Formula; Symmetry; Theory; net magnetization [μB per atom]
Zr6Zn6N; #227; DFT-r2SCAN; 0.09
MgIn2VF6; Fm-3m; r2SCAN+U; 0.30
MnCo2Ga3; P4/mmm; DFT-r2SCAN; 0.00
Ba6MgPd; Amm2; DFT-r2SCAN; 0.03
MnCuZnGa; #47; DFT-r2SCAN; 0.00
Mn6Fe6GeSi3; R-3m; DFT-r2SCAN; 0.00
Y8CuAl2; C2/m; DFT-r2SCAN; 0.12
CrGeON; P4/mmm; DFT-r2SCAN; 0.00
K2CdPdF6; #225; DFT-r2SCAN; 0.00
Sc5Co4Ni; #123; DFT-r2SCAN; 0.12
Fr3RhF7; #127; DFT-r2SCAN; 0.09
Hf6Zn6N; Fd-3m; DFT-r2SCAN; 0.10
Ac3I2O10; #139; DFT-r2SCAN; 0.06
Sc6NbIn5; #65; DFT-r2SCAN; 0.00
LiFeO2; Pna21; r2SCAN+U; 0.00
Ti5MoBi2; #139; DFT-r2SCAN; 0.00